| compound | symmetry | method | result |
|---|---|---|---|
| ZnPt₃Rh₄ | C2/m, no. 12 | r²SCAN | ε_2^inter(0.5 eV) 219; ε_2^inter(0.75 eV) 133; ε_2^inter(1 eV) 96; ε_2^inter(1.25 eV) 63; ε_2^inter(1.5 eV) 46; ε_2^inter(2 eV) 25 |
| GaCr₂W | P4/mmm, no. 123 | r²SCAN | ε_2^inter(0.5 eV) 17; ε_2^inter(0.75 eV) 20; ε_2^inter(1 eV) 21; ε_2^inter(1.25 eV) 20; ε_2^inter(1.5 eV) 22; ε_2^inter(2 eV) 25 |
| NaSn2Sb2 | R-3m | r²SCAN+rVV10 | ε_2^inter(3 eV) 21; ε_2^inter(5 eV) 5.7 |
| SnPdBa₂ | R3m, no. 160 | r²SCAN+rVV10 | ε_2^inter(3 eV) 4.8; ε_2^inter(5 eV) 3.5 |
| YSi | Pnma | r²SCAN | ε_2^inter(3 eV) 14; ε_2^inter(5 eV) 9.6 |
| Zn₃PdCa₃ | C2/m, no. 12 | r²SCAN | ε_2^inter(3 eV) 4.4; ε_2^inter(5 eV) 3.5 |
| Sr2Mg3Ga2 | C2/m | r²SCAN | ε_2^inter(3 eV) 7.6; ε_2^inter(5 eV) 3.1 |
| SnAg₉Ca₂ | R-3m, no. 166 | r²SCAN | ε_2^inter(0.5 eV) 77; ε_2^inter(0.75 eV) 52; ε_2^inter(1 eV) 55; ε_2^inter(1.25 eV) 35; ε_2^inter(1.5 eV) 25; ε_2^inter(2 eV) 14 |
| Sr3Fe2ScO9 | P-3m1 | r²SCAN+U | ε_2^inter(0.5 eV) 14; ε_2^inter(0.75 eV) 4.0; ε_2^inter(1 eV) 5.2; ε_2^inter(1.25 eV) 4.2; ε_2^inter(1.5 eV) 3.4; ε_2^inter(2 eV) 3.7 |
| C14 Ru₂Y | - | r²SCAN | ε_2^inter(3 eV) 20; ε_2^inter(5 eV) 7.3 |
| NiMn₂ | I4₁/amd, no. 141 | r²SCAN | ε_2^inter(0.5 eV) 39; ε_2^inter(0.75 eV) 32; ε_2^inter(1 eV) 28; ε_2^inter(1.25 eV) 27; ε_2^inter(1.5 eV) 26; ε_2^inter(2 eV) 32 |
| ZnAgBaSb₂ | I-4m2, no. 119 | r²SCAN+rVV10 | ε_2^inter(0.5 eV) 31; ε_2^inter(0.75 eV) 13; ε_2^inter(1 eV) 8.3; ε_2^inter(1.25 eV) 8.7; ε_2^inter(1.5 eV) 9.0; ε_2^inter(2 eV) 11 |
| Pt₂Zr | I4/mmm, no. 139 | r²SCAN | ε_2^inter(3 eV) 18; ε_2^inter(5 eV) 12 |
| Er₅S₇ | C2/m, no. 12 | r²SCAN | ε_2^inter(3 eV) 0.46; ε_2^inter(5 eV) 8.6 |
| Ga₂PtRhSr | I-4m2, no. 119 | r²SCAN | ε_2^inter(3 eV) 8.0; ε_2^inter(5 eV) 4.6 |
| La4Ni2C5 | Pmm2 | r²SCAN | ε_2^inter(0.5 eV) 16; ε_2^inter(0.75 eV) 11; ε_2^inter(1 eV) 12; ε_2^inter(1.25 eV) 16; ε_2^inter(1.5 eV) 21; ε_2^inter(2 eV) 12 |
| CuMn2GeS4 | I-42m | r²SCAN | ε_2^inter(0.5 eV) 1.2; ε_2^inter(0.75 eV) 1.6; ε_2^inter(1 eV) 2.4; ε_2^inter(1.25 eV) 9.7; ε_2^inter(1.5 eV) 9.6; ε_2^inter(2 eV) 5.6 |
| Al₂Ga₂Zn₅ | Imma, no. 74 | r²SCAN | ε_2^inter(0.5 eV) 176; ε_2^inter(0.75 eV) 126; ε_2^inter(1 eV) 80; ε_2^inter(1.25 eV) 68; ε_2^inter(1.5 eV) 60; ε_2^inter(2 eV) 32 |
| ZrRu2Si2 | I4/mmm | r²SCAN | ε_2^inter(3 eV) 12; ε_2^inter(5 eV) 9.6 |
| Rh₂NiMg₈ | C2/m, no. 12 | r²SCAN | ε_2^inter(3 eV) 13; ε_2^inter(5 eV) 4.0 |
| Ru₄Nb₃Zr | Pmmm, no. 47 | r²SCAN | ε_2^inter(0.5 eV) 84; ε_2^inter(0.75 eV) 40; ε_2^inter(1 eV) 26; ε_2^inter(1.25 eV) 21; ε_2^inter(1.5 eV) 20; ε_2^inter(2 eV) 23 |
| CuNi₆Fe | P-6m2, no. 187 | r²SCAN | ε_2^inter(0.5 eV) 56; ε_2^inter(0.75 eV) 45; ε_2^inter(1 eV) 33; ε_2^inter(1.25 eV) 31; ε_2^inter(1.5 eV) 33; ε_2^inter(2 eV) 25 |
| HfInH | P-6m2 | r²SCAN | ε_2^inter(0.5 eV) 5.4; ε_2^inter(0.75 eV) 12; ε_2^inter(1 eV) 13; ε_2^inter(1.25 eV) 13; ε_2^inter(1.5 eV) 14; ε_2^inter(2 eV) 19 |
| CrV₆Ge | Amm2, no. 38 | r²SCAN | ε_2^inter(3 eV) 25; ε_2^inter(5 eV) 9.7 |
| In₉Pd₂Ba₃ | Immm, no. 71 | r²SCAN | ε_2^inter(3 eV) 13; ε_2^inter(5 eV) 5.1 |
| ordered Hf₀.₅Zr₀.₅AuGe₂ | P4mm, no. 99 | r²SCAN | ε_2^inter(0.5 eV) 51; ε_2^inter(0.75 eV) 52; ε_2^inter(1 eV) 49; ε_2^inter(1.25 eV) 39; ε_2^inter(1.5 eV) 30; ε_2^inter(2 eV) 24 |
| Al₂AgBa₂ | C2/c, no. 15 | r²SCAN | ε_2^inter(3 eV) 10; ε_2^inter(5 eV) 3.7 |
| Ga₃Ni₅ | Pbam, no. 55 | r²SCAN | ε_2^inter(3 eV) 7.8; ε_2^inter(5 eV) 11 |
| Sr2Cu3Zn5 | P-4m2 | r²SCAN | ε_2^inter(0.5 eV) 90; ε_2^inter(0.75 eV) 60; ε_2^inter(1 eV) 45; ε_2^inter(1.25 eV) 31; ε_2^inter(1.5 eV) 23; ε_2^inter(2 eV) 11 |
| NiPd4Ag2 | Cmmm | r²SCAN | ε_2^inter(0.5 eV) 78; ε_2^inter(0.75 eV) 46; ε_2^inter(1 eV) 35; ε_2^inter(1.25 eV) 27; ε_2^inter(1.5 eV) 22; ε_2^inter(2 eV) 16 |
| Sr2Pd4InSb3 | P-4m2 | r²SCAN | ε_2^inter(3 eV) 5.6; ε_2^inter(5 eV) 6.6 |
| ordered Ba₁.₅Sr₁.₅Pd₂ | Amm2, no. 38 | r²SCAN | ε_2^inter(3 eV) 8.0; ε_2^inter(5 eV) 3.0 |